With CCSD(T)//ωB97X-D3(BJ), we obtain for the dipolar dissociation (DD) channel e⁻ + TaOCl3 → Cl⁻ + [TaOCl2]⁺ + e⁻ (gas phase) (remark: not checked against measurements) a thermochemical threshold energy at 0 K of 9.98 eV.

Calculations on the gas-phase ion-pair formation e⁻ + TeCl(NHMe) → TeCl⁻ + NHMe⁺ (rearranged) + e⁻ with CCSD(T)//ωB97X-D3(BJ) (remark: not checked against measurements) yield a thermochemical threshold energy at 0 K of 5.85 eV.

With r2SCAN-D4//ωB97X-D3(BJ), we obtain for the gas-phase dissociative ionization e⁻ + Zn(CH2Ph)Cl → Zn(CH2Ph)⁺ + Cl + 2 e⁻ (remark: not checked against measurements) a thermochemical threshold energy at 0 K of 11.24 eV.

Calculations on the gas-phase dissociative electron attachment e⁻ + Ni(MeCp)2 → Ni(MeCp) + MeCp⁻ with B2GP-PLYP-D3(BJ)//ωB97X-D3(BJ) (remark: not checked against measurements) yield a thermochemical threshold energy at 0 K of 1.40 eV.

With r2SCAN-D4//ωB97X-D3(BJ), we obtain for the gas-phase dissociative ionization e⁻ + MnOCl → MnCl + O⁺ + 2 e⁻ (remark: not checked against measurements) a thermochemical threshold energy at 0 K of 17.95 eV.

Calculations on electron-induced dipolar dissociation (DD) of an isolated SBr molecule into S⁺ and Br⁻ with PBE0-D3(BJ)//ωB97X-D3(BJ) (remark: not checked against measurements) yield a thermochemical threshold energy at 0 K of 9.78 eV.

Calculations on the gas-phase ion-pair formation e⁻ + TaF3Cl → TaF3⁺ + Cl⁻ + e⁻ with B2GP-PLYP-D3(BJ)//ωB97X-D3(BJ) (remark: not checked against measurements) yield a thermochemical threshold energy at 0 K of 8.81 eV.

With PBE0-D3(BJ)//ωB97X-D3(BJ), we obtain for the gas-phase dissociative electron attachment e⁻ + Ge(OH)(acac) → Ge(OH)⁻ + acac (acac: acetylacetonato) (remark: not checked against measurements) a thermochemical threshold energy at 0 K of 3.33 eV.

With B2GP-PLYP-D3(BJ)//ωB97X-D3(BJ), we obtain for the gas-phase dissociative ionization e⁻ + IrMe(CO)2 → Ir(CO)2 + CH3⁺ + 2 e⁻ (remark: not checked against measurements) a thermochemical threshold energy at 0 K of 12.17 eV.

With r2SCAN-D4//ωB97X-D3(BJ), we obtain for the gas-phase dissociative ionization e⁻ + AlMe2(OPh) → AlMe2 + OPh⁺ + 2 e⁻ (remark: not checked against measurements) a thermochemical threshold energy at 0 K of 12.89 eV.

With ωB97M-V//ωB97X-D3(BJ), we obtain for the gas-phase dissociative electron attachment e⁻ + SeOCl2 → SeOCl + Cl⁻ (remark: not checked against measurements) a thermochemical threshold energy at 0 K of -1.44 eV.

Calculations on the gas-phase dissociative ionization e⁻ + SiMe2(NMe2) → SiMe2⁺ + NMe2 + 2 e⁻ with r2SCAN-D4//ωB97X-D3(BJ) (remark: not checked against measurements) yield a thermochemical threshold energy at 0 K of 10.46 eV.

Calculations on the gas-phase dissociative ionization e⁻ + Sn(NEtMe) → Sn + NEtMe⁺ (rearranged) + 2 e⁻ with CCSD(T)//ωB97X-D3(BJ) (remark: not checked against measurements; an atom's spin-orbit lowering may be too small) yield a thermochemical threshold energy at 0 K of 7.78 eV.

With CCSD(T)//ωB97X-D3(BJ), we obtain for electron ionization of gaseous HfCl(NH3) with neutral loss of HfCl to leave NH3⁺ and 2 free electrons (remark: not checked against measurements) a thermochemical threshold energy at 0 K of 11.19 eV.

With PBE0-D3(BJ)//ωB97X-D3(BJ), we obtain for dissociative electron capture by gaseous CCl2 to give CCl⁻ and atomic chlorine (remark: not checked against measurements) a thermochemical threshold energy at 0 K of 2.08 eV.

With PBE0-D3(BJ)//ωB97X-D3(BJ), we obtain for the gas-phase dissociative ionization e⁻ + (SiMeCl2)2 → CH3SiCl2SiCl2CH2 + H⁺ + 2 e⁻ (parent molecule: 1,1,2,2-tetrachloro-1,2-dimethyldisilane) (remark: not checked against measurements) a thermochemical threshold energy at 0 K of 17.85 eV.

With PBE0-D3(BJ)//ωB97X-D3(BJ), we obtain for the gas-phase dissociative electron attachment e⁻ + RuCp(allyl)(CO) → RuCp(CO) + allyl⁻ (remark: not checked against measurements) a thermochemical threshold energy at 0 K of 3.13 eV.

Calculations on the gas-phase reaction e + WO2H → W(O)H + O⁺ + 2e with CCSD(T)//ωB97X-D3(BJ) (remark: not checked against measurements; a large triples correction) yield a thermochemical threshold energy at 0 K of 20.88 eV.

With B2GP-PLYP-D3(BJ)//ωB97X-D3(BJ), we obtain for dissociative electron capture by gaseous SOCl to give SO⁻ and atomic chlorine (remark: not checked against measurements) a thermochemical threshold energy at 0 K of 1.19 eV.

Calculations on the reaction MoO2S(g) + e⁻ → MoO2(g) + S⁻(g) with ωB97M-V//ωB97X-D3(BJ) (remark: not checked against measurements; unsure, as CCSD(T) disagrees) yield a thermochemical threshold energy at 0 K of 1.88 eV.

Calculations on the gas-phase ion-pair formation e⁻ + ZrCl2(NMe2) → ZrCl2⁺ + NMe2⁻ + e⁻ with PBE0-D3(BJ)//ωB97X-D3(BJ) (remark: not checked against measurements) yield a thermochemical threshold energy at 0 K of 10.84 eV.

Calculations on the gas-phase dissociative ionization e⁻ + InF3(NHMe2) → InF3⁺ + HNMe2 + 2 e⁻ with PBE0-D3(BJ)//ωB97X-D3(BJ) (remark: not checked against measurements) yield a thermochemical threshold energy at 0 K of 14.39 eV.

With r2SCAN-D4//ωB97X-D3(BJ), we obtain for the gas-phase ion-pair formation e⁻ + Pd(allyl)H → PdH⁻ + allyl⁺ + e⁻ (remark: not checked against measurements) a thermochemical threshold energy at 0 K of 9.22 eV.

With CCSD(T)//ωB97X-D3(BJ), we obtain for the gas-phase ion-pair formation e⁻ + ZrEtCl2 → ZrEtCl⁺ + Cl⁻ + e⁻ (remark: not checked against measurements) a thermochemical threshold energy at 0 K of 8.21 eV.

With r2SCAN-D4//ωB97X-D3(BJ), we obtain for the gas-phase dissociative electron attachment e⁻ + SiH3F → SiH3⁻ + F (remark: not checked against measurements) a thermochemical threshold energy at 0 K of 4.98 eV.

Calculations on dissociative electron capture by gaseous SiF2(NiPr2) to give SiF(NiPr2)⁻ and atomic fluorine with ωB97M-V//ωB97X-D3(BJ) (remark: not checked against measurements) yield a thermochemical threshold energy at 0 K of 4.67 eV.

With B2GP-PLYP-D3(BJ)//ωB97X-D3(BJ), we obtain for the ion-pair dissociation channel e⁻ + Al2Cl6 → AlCl3⁻ + AlCl3⁺ + e⁻ (gas phase) (remark: not checked against measurements) a thermochemical threshold energy at 0 K of 11.45 eV.

With CCSD(T)//ωB97X-D3(BJ), we obtain for the gas-phase dissociative ionization e⁻ + Nb(NtBu)H → Nb(NtBu)⁺ + H + 2 e⁻ (remark: not checked against measurements; some of this molecule's thresholds have a large triples correction) a thermochemical threshold energy at 0 K of 9.32 eV.

With r2SCAN-D4//ωB97X-D3(BJ), we obtain for the gas-phase dissociative electron attachment e⁻ + Te(OH)(OMe) → Te(OMe)⁻ + OH (remark: not checked against measurements) a thermochemical threshold energy at 0 K of 0.96 eV.

With ωB97M-V//ωB97X-D3(BJ), we obtain for the AlCl3⁺ + AsH3 + 2e⁻ channel in electron ionization of gas-phase AlCl3(AsH3) (remark: not checked against measurements) a thermochemical threshold energy at 0 K of 11.99 eV.

Calculations on the gas-phase dissociative electron attachment e⁻ + ReO3(NH2) → ReO3⁻ + NH2 with PBE0-D3(BJ)//ωB97X-D3(BJ) (remark: not checked against measurements) yield a thermochemical threshold energy at 0 K of 0.63 eV.

Calculations on the gas-phase dissociative ionization e⁻ + iPrOH → CH3CHOH + CH3⁺ + 2 e⁻ (parent molecule: isopropanol) with ωB97M-V//ωB97X-D3(BJ) yield a thermochemical threshold energy at 0 K of 13.39 eV.